First-principles data

rev-vdW-DF2 gives MoVTe₄ (P6̄m2) (biaxially strained by -1.5% in the (0001) plane) a magnetic moment per atom of 0.1 μ_B/atom.
DFT-LDA gives YCrO₃ (R3̄c) (remark: not the ground state) a magnetic moment per atom of 0.6 μ_B/atom.
PBE+U gives La8Ni2Cr2O17 (C2) a magnetic moment per atom of 0.3 μ_B/atom.
DFT (PBEsol) predicts that MnFe₂Co₃Ni₆ (Pmm2) has a magnetic moment per atom of 1.4 μ_B/atom.